* Nb2O10TaV (space group #6), pressure: 12 GPa: GLLB-SC hole eff. mass (directional harmonic avg.) 2.664 m_0
* Sr2AgGaO4 (space group P4/mmm): PBE (remark: doubtful) hole eff. mass (directional harmonic avg.) 1.294 m_0
* CaHfMoO6 (space group #149): PBEsol (remark: doubtful) hole eff. mass (directional harmonic avg.) 3.720 m_0
* ordered Sn0.2Si0.8C (space group #160), under uniaxial strain of +3% in the [11-20] direction, other dimensions fixed: GFN1-xTB (tight binding) hole eff. mass (directional harmonic avg.) 1.130 m_0, ΔE vs. the undeformed cell 12.29 meV per atom, uniaxial tensile stress (negative in compression) 10.97 GPa